Compound  Case  Functional  Remark  0 K thermochemical threshold energy [eV]
gas-phase dissociative ionization e⁻ + Ir(C4H6) → Ir⁺ + 1,3-C4H6 + 2 e⁻  ligand: butadiene  CCSD(T)//ωB97X-D3(BJ)  not checked against measurements; a large triples correction; includes a large, rough spin-orbit shift; a ground state's spin is unsure  10.95
the gas-phase dissociative ionization e⁻ + GaMe(AsH3) → Ga(AsH3) + CH3⁺ + 2 e⁻  -  CCSD(T)//ωB97X-D3(BJ)  not checked against measurements  12.44
the gas-phase ion-pair formation e⁻ + RuO(OH)2 → RuO(OH)⁺ + OH⁻ + e⁻  -  PBE0-D3(BJ)//ωB97X-D3(BJ)  not checked against measurements; a ground state's spin is unsure  10.33
gas-phase electron-impact dissociative ionization SiCl3(SH) + e⁻ → Cl⁺ + SiCl2(SH) + 2e⁻  -  ωB97M-V//ωB97X-D3(BJ)  not checked against measurements  17.68
the gas-phase dissociative electron attachment e⁻ + GaF2(OH) → GaF(OH)⁻ + F  -  CCSD(T)//ωB97X-D3(BJ)  not checked against measurements  2.83
gas-phase dissociative electron attachment e⁻ + NbMe3 → NbMe2 + CH3⁻  -  r²SCAN-D4//ωB97X-D3(BJ)  not checked against measurements  2.76
gas-phase dissociative electron attachment e⁻ + AsH2(OSiMe3) → AsH(OSiMe3) + H⁻  -  r²SCAN-D4//ωB97X-D3(BJ)  not checked against measurements  2.16
gas-phase dissociative ionization e⁻ + APTES → CH3CH2OSi(CH2CH2CH2)(OCH2CH3)2 + NH2⁺ + 2 e⁻  parent molecule: (3-aminopropyl)triethoxysilane  r²SCAN-D4//ωB97X-D3(BJ)  not checked against measurements  14.37
gas-phase ion-pair formation e⁻ + ZrCpMe → ZrCp⁺ + CH3⁻ + e⁻  -  PBE0-D3(BJ)//ωB97X-D3(BJ)  not checked against measurements  8.47
the gas-phase dissociative ionization e⁻ + SiMe2(SiMe3) → SiMe(SiMe3) + CH3⁺ + 2 e⁻  -  r²SCAN-D4//ωB97X-D3(BJ)  not checked against measurements  13.19
CF3CF2CF2CF2CF2CF2⁻ formation by electron attachment to gas-phase C6F14 with loss of a neutral fluorine atom  parent molecule: perfluorohexane  r²SCAN-D4//ωB97X-D3(BJ)  not checked against measurements  3.25
the gas-phase dissociative electron attachment e⁻ + AlCl2(NiPr2) → AlCl(NiPr2) + Cl⁻  -  B2GP-PLYP-D3(BJ)//ωB97X-D3(BJ)  not checked against measurements  1.54
production of NH2⁻ plus GeF2(NH2) by dissociative attachment of a free electron to vapor-phase GeF2(NH2)2  -  B2GP-PLYP-D3(BJ)//ωB97X-D3(BJ)  not checked against measurements  3.17
the gas-phase dissociative ionization e⁻ + GeH3(OMe) → GeH3⁺ + OCH3 + 2 e⁻  -  CCSD(T)//ωB97X-D3(BJ)  not checked against measurements  11.75
gas-phase dissociative electron attachment e⁻ + BCl2(OEt) → BCl2 + OEt⁻  -  PBE0-D3(BJ)//ωB97X-D3(BJ)  not checked against measurements  4.10
gas-phase dissociative ionization e⁻ + SnMe(OMe)2 → SnMe(OMe) + OCH3⁺ (rearranged) + 2 e⁻  -  B2GP-PLYP-D3(BJ)//ωB97X-D3(BJ)  not checked against measurements  8.96
the gas-phase dissociative ionization e⁻ + GeH2(NCMe) → GeH2⁺ (as loosely held pieces) + MeCN + 2 e⁻  NCMe: acetonitrile  B2GP-PLYP-D3(BJ)//ωB97X-D3(BJ)  not checked against measurements  9.45
WCl2⁻ formation by electron attachment to gas-phase WOCl2 with loss of a neutral oxygen atom  -  r²SCAN-D4//ωB97X-D3(BJ)  not checked against measurements; a ground state's spin is unsure  6.19
CuBr⁻ formation by electron attachment to gas-phase CuBr2 with loss of a neutral bromine atom  -  ωB97M-V//ωB97X-D3(BJ)  not checked against measurements; the double hybrid and the other functionals disagree  0.66
ion-pair production in the gas phase (e + YCl2Br → YCl2⁺ + Br⁻ + e)  -  PBE0-D3(BJ)//ωB97X-D3(BJ)  not checked against measurements  7.92
gas-phase dissociative ionization e⁻ + HfMe4 → HfMe3 + CH3⁺ + 2 e⁻  -  CCSD(T)//ωB97X-D3(BJ)  not checked against measurements  13.31
gas-phase dissociative ionization e⁻ + Hf(OMe)4(CO) → Hf(OMe)4⁺ + CO + 2 e⁻  -  ωB97M-V//ωB97X-D3(BJ)  not checked against measurements  9.22
polar dissociation of an isolated CF3CH2OCF2CHF2 molecule to CF3CH2OCF2⁺ and CHF2⁻ by electron impact  parent molecule: 1,1,2,2-tetrafluoroethyl 2,2,2-trifluoroethyl ether  B2GP-PLYP-D3(BJ)//ωB97X-D3(BJ)  not checked against measurements  10.89
the gas-phase dissociative electron attachment e⁻ + WO2F2 → WO2F + F⁻  -  r²SCAN-D4//ωB97X-D3(BJ)  not checked against measurements  2.90